DFT results

formula	space group	case	functional	remark	result
Ba2CaAu	R3m	Rb substituting for Ba (12-fold site), 7.14% Rb	vdW-DF-C09	-	DOS within ~0.4 eV of E_F 0.862 states/eV per atom
TaRe3S4Te4	R3m	As(S) (next to 3 Re), on 1 of 16 sublattice sites	mBEEF	-	DOS within ~0.4 eV of E_F 0.373 states/eV per atom
MnPd5As	P4/mmm	neutral V(Pd) (11-fold site), supercell size: 28 atoms	r2SCAN+rVV10	-	DOS within ~0.4 eV of E_F 0.320 states/eV per atom; near-E_F spin polarization 22.28 %; net spin magnetic moment per cell 18.44 μ_B; largest single-site spin moment (m_max) 4.344 μ_B
Ag3SbTe4	C2/m	neutral Te vacancy (next to 5 Ag and 1 Sb), 24-atom cell	HISS	-	DOS within ~0.4 eV of E_F 0.364 states/eV per atom
MgSc2Pd4Sn	R-3m	-	GAM	-	DOS within ~0.4 eV of E_F 0.487 states/eV per atom
NbPt2	Immm	Na substituting for Nb, 1 in 9	r2SCAN+SOC	-	DOS within ~0.4 eV of E_F 0.581 states/eV per atom
PdAg8	I4/mmm	-	DFT (PBEsol)	-	DOS within ~0.4 eV of E_F 0.242 states/eV per atom
MnCo3Pt7Ni5	Imm2	Al(Pt) (site 4 of 7), 7.14% Al doping	DFT (r2SCAN)	doubtful: the cell isn't fully relaxed	DOS within ~0.4 eV of E_F 0.759 states/eV per atom; near-E_F spin polarization -52.73 %; net spin magnetic moment per cell 32.38 μ_B; largest single-site spin moment (m_max) 3.660 μ_B
PtAu15	P-6m2	neutral V(Au) (site 1 of 5), supercell size: 32 atoms	DFT (PBEsol)	-	DOS within ~0.4 eV of E_F 0.317 states/eV per atom
MnCo2Ga4	P4/mmm	neutral Co vacancy (12-fold site), 28-atom cell	DFT (r2SCAN)	doubtful	DOS within ~0.4 eV of E_F 0.481 states/eV per atom; largest single-site spin moment (m_max) 3.368 μ_B
Ti2RhGa3	P6_3/mmc	Pb(Ga) (11-fold site), on 1 of 18 sublattice sites	hybrid DFT (HSE06)	-	DOS within ~0.4 eV of E_F 0.423 states/eV per atom
Al4As3P	Pm-3m	-	DFT (PBEsol)	doubtful	DOS within ~0.4 eV of E_F 0.373 states/eV per atom
IrNi5	Amm2	-	DFT (r2SCAN)	-	DOS within ~0.4 eV of E_F 1.283 states/eV per atom; near-E_F spin polarization -63.95 %; largest single-site spin moment (m_max) 0.895 μ_B
Al8N4P2SbAs	Pm	-	DFT (r2SCAN)	-	DOS within ~0.4 eV of E_F 0.158 states/eV per atom
Zr6PtPd	Pm-3	neutral Zr(Pt), supercell size: 32 atoms	DFT (PBEsol)	-	DOS within ~0.4 eV of E_F 1.168 states/eV per atom
ZrTi4NbN6	P2/m	-	LAK	-	DOS within ~0.4 eV of E_F 0.446 states/eV per atom